[r²SCAN+rVV10] Zr4Se3S5 [R3m], Ag interstitial (Ag_i) (remark: may include the filling of a band): binding energy of an extra silver atom to the host lattice = 0.13 eV
[r2SCAN] Mg9In2N8 [C2], Ag interstitial (Ag_i) (remark: may include the filling of a band): binding energy of an extra silver atom to the host lattice = -1.26 eV
[r²SCAN+rVV10] Cd30SnSe24S8 [P-43m], Ag interstitial (Ag_i) (remark: may include the filling of a band): binding energy of an extra silver atom to the host lattice = 0.88 eV
[r²SCAN+rVV10] Cd14TiTe16 [P-42m], Ag interstitial (Ag_i): binding energy of an extra silver atom to the host lattice = 0.93 eV, volume change on inserting one Ag atom = -1.1 Å3, Δμ_tot of the cell upon incorporation of a single Ag atom = 1 Bohr magnetons
[r²SCAN+rVV10] HgCd3S4 [P-43m], Ag interstitial (Ag_i) (remark: may include the filling of a band): binding energy of an extra silver atom to the host lattice = -1.62 eV
[r2SCAN] TlHfF7 [P21], interstitial Ag (remark: may include the filling of a band): binding energy of an extra silver atom to the host lattice = -0.62 eV
[r2SCAN] GeO2 [I4/m], interstitial Ag (remark: may include the filling of a band): binding energy of an extra silver atom to the host lattice = -1.10 eV
[r²SCAN+rVV10] Mg14SiTe16 [Cmm2], Ag interstitial (Ag_i) (remark: in a cell of 31 atoms, may include the filling of a band): binding energy of an extra silver atom to the host lattice = -0.28 eV
[r²SCAN+rVV10] Mg14SnTe16 [Imm2], Ag interstitial (Ag_i) (remark: may include the filling of a band): binding energy of an extra silver atom to the host lattice = 0.13 eV